{"compound": "amorphous In-Ga-Zn oxide (In:Ga:Zn = 1:1:4)", "system": "Ga atom (neighbours O at 1.82, 1.83 and 1.85 Å; H at 1.68 Å; nearest metal Zn at 2.91 Å; 1.68 Å from the defect) at an O vacancy holding one H (charge +1; as H on metal; the missing O was bonded to 1 Ga and 2 Zn; nearest metals Ga at 1.7 Å, Zn at 1.9 Å, Zn at 2.9 Å, Ga at 3.4 Å and Zn at 3.4 Å)", "method": "r2SCAN ΔSCF", "remark": "not checked against measurements; a learned potential made the glass; without the cell's charged background, about 0.2 eV higher per unit of positive charge", "core-level Ga 2p binding-energy shift (relative to its element's mean in the defect-free film) [eV]": 0.59}
{"compound": "a-SiO2/a-InGaZnO4 stack", "system": "Ga atom (bonded to 5 O at 1.91 to 1.97 Å; 0.3 Å into the amorphous InGaZnO4 from the interface) in a stack", "method": "PBEsol ΔSCF on HSE06 geometries", "remark": "atoms' shifts narrowly missed their lab check; one small model of the interface", "core-level Ga 2p binding-energy shift (relative to the mean line inside the amorphous InGaZnO4) [eV]": 0.44, "initial-state part of the Ga 2p shift (relative to the mean line inside the amorphous InGaZnO4) [eV]": 0.12, "final-state (screening) part of the Ga 2p shift (relative to the mean line inside the amorphous InGaZnO4) [eV]": 0.32}
{"compound": "rutile SnO2", "space_group": "P42/mnm", "system": "Ga on Sn's site next to Ta on Sn's site, charge 0, atom: Ga with 6 O at 1.97 to 2.16 Å, part of the defect", "method": "r2SCAN ΔSCF", "remark": "such values missed their lab check, which had only other elements", "core-level Ga 2p binding-energy shift (relative to Ga on Sn's site at charge -1) [eV]": 0.74, "initial-state part of the Ga 2p shift (relative to Ga on Sn's site at charge -1) [eV]": 0.78, "final-state (screening) part of the Ga 2p shift (relative to Ga on Sn's site at charge -1) [eV]": -0.04}
{"compound": "non-crystalline InGaZnO4", "system": "Ga atom (neighbours O at 1.83, 1.84 and 1.92 Å; H at 1.62 Å; nearest metal In at 3.08 Å; 1.62 Å from the defect) at an O vacancy holding one H (charge +1; as H on metal; the missing O was bonded to 2 In and 1 Ga; nearest metals Ga at 1.8 Å, In at 2.2 Å, In at 3.0 Å, Ga at 3.7 Å and Ga at 3.7 Å)", "method": "HSE06 ΔSCF on r2SCAN geometries", "remark": "not checked against measurements; a learned potential made the glass; without the cell's charged background, about 0.2 eV higher per unit of positive charge", "core-level Ga 2p binding-energy shift (relative to its element's mean in the defect-free film) [eV]": 0.33}
{"compound": "non-crystalline Ga2O3", "system": "Ga atom (neighbours O at 1.85, 1.85 and 1.92 Å; H at 1.54 Å; nearest metal Ga at 2.97 Å; 1.54 Å from the defect) at interstitial H (charge -1; as H on metal; nearest metals Ga at 1.5 Å, Ga at 2.7 Å, Ga at 2.9 Å, Ga at 3.1 Å and Ga at 3.4 Å)", "method": "LAK ΔSCF on r2SCAN geometries", "remark": "not checked against measurements; a learned potential made the glass; usually not the lowest form at this charge; without the cell's charged background, about 0.2 eV higher per unit of positive charge", "core-level Ga 2p binding-energy shift (relative to its element's mean in the defect-free film) [eV]": -0.42}
{"compound": "amorphous In-Ga-Zn-O (In:Ga:Zn = 2:2:1)", "system": "Ga atom (neighbours O at 1.80, 1.81, 1.93 and 1.99 Å; nearest metal Zn at 2.96 Å; 2.63 Å from the defect) at interstitial H (charge +1; as a hydroxyl; nearest metals In at 2.6 Å, Ga at 2.6 Å, In at 2.7 Å, Ga at 2.7 Å and Ga at 3.0 Å)", "method": "LAK ΔSCF on r2SCAN geometries", "remark": "not checked against measurements; a learned potential made the glass; without the cell's charged background, about 0.2 eV higher per unit of positive charge", "core-level Ga 2p binding-energy shift (relative to its element's mean in the defect-free film) [eV]": 0.97}
{"compound": "amorphous In-Ga-Zn-O (In:Ga:Zn = 2:3:1)", "system": "Ga atom (neighbours O at 1.87, 1.89, 1.91, 1.93 and 2.00 Å; nearest metal Ga at 2.84 Å; 2.24 Å from the defect) at an O vacancy (charge +2; the missing O was bonded to 1 In and 2 Ga; nearest metals In at 2.2 Å, Ga at 2.2 Å, Ga at 2.3 Å, In at 3.4 Å and Zn at 3.4 Å)", "method": "HSE06 ΔSCF on r2SCAN geometries", "remark": "not checked against measurements; a learned potential made the glass; without the cell's charged background, about 0.2 eV higher per unit of positive charge", "core-level Ga 2p binding-energy shift (relative to its element's mean in the defect-free film) [eV]": 0.49}
{"compound": "amorphous In-Ga-Zn-O (In:Ga:Zn = 1:3:2)", "system": "Ga atom (neighbours O at 1.83, 1.93, 1.95 and 2.01 Å; H at 1.81 Å; nearest metal Zn at 2.89 Å; 1.81 Å from the defect) at an O vacancy holding two H (charge +2; as one H on metal and a hydroxyl; the missing O was bonded to 2 In and 1 Ga; nearest metals Ga at 1.9 Å, In at 2.1 Å, In at 2.2 Å, Ga at 3.2 Å and Ga at 3.2 Å)", "method": "LAK ΔSCF on r2SCAN geometries", "remark": "not checked against measurements; a learned potential made the glass; without the cell's charged background, about 0.2 eV higher per unit of positive charge", "core-level Ga 2p binding-energy shift (relative to its element's mean in the defect-free film) [eV]": 0.89}
{"compound": "amorphous In-Ga oxide (In:Ga = 3:1)", "system": "Ga atom (neighbours O at 1.84, 1.85 and 1.89 Å; H at 1.59 Å; nearest metal In at 2.99 Å; 1.59 Å from the defect) at an O vacancy holding one H (charge +1; as H on metal; the missing O was bonded to 3 In and 1 Ga; nearest metals Ga at 1.8 Å, In at 2.3 Å, In at 2.4 Å, In at 2.8 Å and In at 3.7 Å)", "method": "HSE06 ΔSCF on r2SCAN geometries", "remark": "not checked against measurements; a learned potential made the glass; without the cell's charged background, about 0.2 eV higher per unit of positive charge", "core-level Ga 2p binding-energy shift (relative to its element's mean in the defect-free film) [eV]": 0.33}
{"compound": "a-Ga-Zn-O (cation ratio Ga:Zn = 1:1)", "system": "Ga atom (with a share of the trapped electrons; neighbours O at 1.85, 1.87 and 1.93 Å; nearest metal Ga at 2.38 Å; 4.27 Å from the defect) at interstitial H (charge -1; as a hydroxyl; nearest metals Ga at 2.2 Å, Ga at 2.4 Å, Zn at 2.4 Å, Zn at 2.6 Å and Zn at 2.7 Å)", "method": "HSE06 ΔSCF on r2SCAN geometries", "remark": "not checked against measurements; a learned potential made the glass; metals trap two of the electrons, and in HSE06 such forms are almost never as stable as charge +1; includes a lasting rearrangement of the glass; without the cell's charged background, about 0.2 eV higher per unit of positive charge", "core-level Ga 2p binding-energy shift (relative to its element's mean in the defect-free film) [eV]": -0.35}
{"compound": "amorphous HfO2 on amorphous InGaZnO4", "system": "Ga atom (bonded to 5 O at 1.89 to 2.18 Å; 4.7 Å into the amorphous InGaZnO4 from the interface) in a stack", "method": "r2SCAN ΔSCF on HSE06 geometries", "remark": "atoms' shifts narrowly missed their lab check; one small model of the interface", "core-level Ga 2p binding-energy shift (relative to the mean line inside the amorphous InGaZnO4) [eV]": 0.08}
{"compound": "amorphous In-Ga-Zn-O (In:Ga:Zn = 1:4:1)", "system": "nearest metal to an H on metal at interstitial H (charge -1)", "method": "HSE06 ΔSCF on r2SCAN geometries", "remark": "not checked against measurements; a learned potential made the glass; without the cell's charged background, about 0.2 eV higher per unit of positive charge; some sites include a lasting rearrangement of the glass; most sites probably have a lower form", "core-level Ga 2p binding-energy shift (relative to its element's mean in the defect-free film, mean over 6 sites where that is Ga) [eV]": -0.40, "core-level Ga 2p binding-energy shift (relative to its element's mean in the defect-free film, lowest of 6 sites where that is Ga) [eV]": -0.73, "core-level Ga 2p binding-energy shift (relative to its element's mean in the defect-free film, highest of 6 sites where that is Ga) [eV]": -0.20}
{"compound": "amorphous In-Ga-Zn-O (In:Ga:Zn = 3:2:1)", "system": "Ga atom (neighbours O at 1.83, 1.85, 1.86 and 1.92 Å; nearest metal Zn at 2.79 Å; 2.92 Å from the defect) at interstitial H (charge +1; as a hydroxyl; nearest metals In at 2.5 Å, In at 2.7 Å, In at 2.7 Å, In at 2.9 Å and Ga at 2.9 Å)", "method": "HSE06 ΔSCF on r2SCAN geometries", "remark": "not checked against measurements; a learned potential made the glass; without the cell's charged background, about 0.2 eV higher per unit of positive charge", "core-level Ga 2p binding-energy shift (relative to its element's mean in the defect-free film) [eV]": 0.16}
{"compound": "a-Ga-Zn-O (cation ratio Ga:Zn = 5:1)", "system": "Ga atom (with a share of the trapped electrons; neighbours O at 1.83, 1.93 and 1.94 Å; nearest metal Ga at 2.58 Å; 1.51 Å from the defect) at an O vacancy (charge 0; the missing O was bonded to 3 Ga; nearest metals Ga at 1.4 Å, Ga at 1.5 Å, Ga at 2.1 Å, Ga at 3.2 Å and Ga at 3.3 Å)", "method": "LAK ΔSCF on r2SCAN geometries", "remark": "not checked against measurements; a learned potential made the glass", "core-level Ga 2p binding-energy shift (relative to its element's mean in the defect-free film) [eV]": -0.50}
{"compound": "cubic gallium(III) phosphide", "system": "P vacancy (V(P)), charge -1, atom: Ga with 4 P at 2.34 to 2.38 Å, 4.6 Å from the defect", "method": "HSE06 ΔSCF on r2SCAN geometries", "remark": "such values missed their lab check, which had only other elements", "core-level Ga 2p binding-energy shift (relative to the perfect crystal) [eV]": -0.36}
{"compound": "CuAu-I ordered InGaAs2", "space_group": "P-4m2", "system": "vacancy of As, In and Ga in alternate (001) planes (the real alloy is mostly random), charge +1, atom: Ga with 3 As at 2.40 to 2.41 Å, 3.0 Å from the defect", "method": "HSE06 ΔSCF on r2SCAN geometries", "remark": "such values missed their lab check, which had only other elements; one k-point can split like atoms by about 0.3 eV", "core-level Ga 2p binding-energy shift (relative to the perfect crystal) [eV]": 0.73}
{"compound": "zinc-blende GaAs", "space_group": "F-43m", "system": "vacancy of As next to interstitial H, charge 0, atom: Ga with 3 As at 2.49 to 2.69 Å and 1 Ga at 2.79 Å, 2.0 Å from the defect", "method": "HSE06 ΔSCF on r2SCAN geometries", "remark": "such values missed their lab check, which had only other elements; one k-point can split like atoms by about 0.3 eV", "core-level Ga 2p binding-energy shift (relative to the perfect crystal) [eV]": -0.18}
{"compound": "HfO2 layer on the (110) surface of GaAs", "system": "Ga atom (bonded to 4 As at 2.44 to 2.46 Å; 7.1 Å into the GaAs from the interface) in a stack", "method": "PBEsol ΔSCF on HSE06 geometries", "remark": "atoms' shifts narrowly missed their lab check; one small model of the interface", "core-level Ga 2p binding-energy shift (relative to the mean line inside the GaAs) [eV]": 0.01, "initial-state part of the Ga 2p shift (relative to the mean line inside the GaAs) [eV]": 0.01, "final-state (screening) part of the Ga 2p shift (relative to the mean line inside the GaAs) [eV]": 0.00}
{"compound": "amorphous HfO2 on amorphous In3GaZn2O8", "system": "Ga atom (bonded to 6 O at 1.95 to 2.05 Å; 4.0 Å into the amorphous In3GaZn2O8 from the interface) in a stack", "method": "r2SCAN ΔSCF on HSE06 geometries", "remark": "atoms' shifts narrowly missed their lab check; one small model of the interface", "core-level Ga 2p binding-energy shift (relative to the mean line inside the amorphous In3GaZn2O8) [eV]": 0.05}
{"compound": "a-In-Ga-O (cation ratio In:Ga = 1:5)", "system": "Ga atom (with a share of the trapped electrons; neighbours O at 1.88, 1.94, 1.95 and 1.99 Å; nearest metal Ga at 2.81 Å; 2.07 Å from the defect) at an O vacancy holding one H (charge -1; as H on metal; the missing O was bonded to 1 In and 3 Ga; nearest metals Ga at 1.5 Å, Ga at 2.1 Å, Ga at 2.1 Å, In at 2.3 Å and In at 3.5 Å)", "method": "LAK ΔSCF on r2SCAN geometries", "remark": "not checked against measurements; a learned potential made the glass; metals trap two of the electrons, and in HSE06 such forms are almost never as stable as charge +1; without the cell's charged background, about 0.2 eV higher per unit of positive charge", "core-level Ga 2p binding-energy shift (relative to its element's mean in the defect-free film) [eV]": -0.40}
{"compound": "a-HfO2/a-InGa3Zn2O8 stack", "system": "Ga atom (bonded to 3 O at 1.82 to 1.86 Å and 1 N at 1.91 Å; bonded to the added N; 6.6 Å into the amorphous InGa3Zn2O8 from the interface) at an O vacancy with added N (charge 0; spin moment 1 μB; 6.4 Å into the amorphous InGa3Zn2O8 from the interface) in a stack", "method": "HSE06 ΔSCF", "remark": "atoms' shifts narrowly missed their lab check; one small model of the interface; the mean of any spin-split line", "core-level Ga 2p binding-energy shift (relative to the same atom without the defect) [eV]": -0.20}
{"compound": "amorphous In-Ga-Zn-O (In:Ga:Zn = 2:1:3)", "system": "Ga atom (with a share of the trapped electrons; neighbours O at 1.88, 1.94, 1.95 and 2.14 Å; nearest metal In at 2.80 Å; 1.66 Å from the defect) at an O vacancy (charge 0; the missing O was bonded to 1 In, 1 Ga and 2 Zn; nearest metals Ga at 1.7 Å, In at 1.9 Å, Zn at 2.0 Å, Zn at 2.6 Å and Ga at 2.8 Å)", "method": "LAK ΔSCF on r2SCAN geometries", "remark": "not checked against measurements; a learned potential made the glass; it may ionize in a larger cell", "core-level Ga 2p binding-energy shift (relative to its element's mean in the defect-free film) [eV]": -0.61}
{"compound": "hexagonal gallium(III) nitride", "system": "Mo substitutional on Ga (Mo(Ga)), charge +3, atom: Ga with 4 N at 1.91 to 2.08 Å, 3.3 Å from the defect", "method": "HSE06 ΔSCF on r2SCAN geometries", "remark": "such values missed their lab check, which had only other elements", "core-level Ga 2p binding-energy shift (relative to the perfect crystal) [eV]": 1.42}
{"compound": "amorphous In-Ga-Zn oxide (In:Ga:Zn = 1:1:2)", "system": "Ga atom (neighbours O at 1.80, 1.81, 1.86 and 1.94 Å; nearest metal Zn at 3.16 Å; 2.41 Å from the defect) at interstitial H (charge +1; as a hydroxyl; nearest metals Ga at 2.4 Å, Zn at 2.5 Å, Zn at 2.6 Å, Zn at 2.8 Å and Ga at 2.9 Å)", "method": "HSE06 ΔSCF on r2SCAN geometries", "remark": "not checked against measurements; a learned potential made the glass; without the cell's charged background, about 0.2 eV higher per unit of positive charge", "core-level Ga 2p binding-energy shift (relative to its element's mean in the defect-free film) [eV]": 0.23}